DFT results

NbVN₂ (niobium vanadium nitride) in No. 123; r²SCAN; density of states within about 0.2 eV of the Fermi level: 0.701 states/eV per atom; mean Fermi velocity: 4.888 10⁵ m/s
Sc2GaN3 in Immm, +3.6% uniaxial strain along [100]; PET-OMat-S (machine-learned potential) (remark: without LO-TO splitting); highest zone-center phonon frequency: 559 cm-1
NbCo₆Ge₄Si₂ in No. 187; PET-OMat-S (machine-learned potential); formation energy: -0.34 eV/atom
InGaSSe in P-6m2, -1% uniaxial strain along [0001]; HSE06@PBE; computed smallest direct gap: 1.272 eV
WMoN₂ (tungsten molybdenum nitride) in No. 156, +1.5% (0001) biaxial strain, out-of-plane dimension fixed; PBEsol; density of states within about 0.4 eV of the Fermi level: 0.401 states/eV per atom
InAl₃C₃ (indium aluminum carbide) in No. 187, [11̄00] axis strained uniaxially by +1.5%; MACE-MPA-0 (machine-learned potential); energy relative to the unstrained cell: 1.691 meV/atom; uniaxial stress, positive in tension: 2.647 GPa
Ag3Li3Sn2 in Pmm2; PET-OMAD-S (machine-learned potential); bulk modulus: 59 GPa
dizirconium silicide (Zr₂Si) in No. 140; PBEsol; density of states within about 0.2 eV of the Fermi level: 0.505 states/eV per atom; Drude plasma energy (mean over directions): 3.524 eV; Drude plasma energy (in the basal plane): 2.862 eV; Drude plasma energy (along c): 4.568 eV; resistivity times mean free path, ρλ (mean over directions): 18.93 10⁻¹⁶ Ω m²; resistivity times mean free path, ρλ (in the basal plane): 25.91 10⁻¹⁶ Ω m²